{"compound": "elemental tin (Sn)", "space_group": "Pm-3m", "method": "MACE-MPA-0 (machine-learned potential)", "bulk modulus [GPa]": 45, "experiment": "Sn (I41/amd): bulk modulus = 53 GPa"}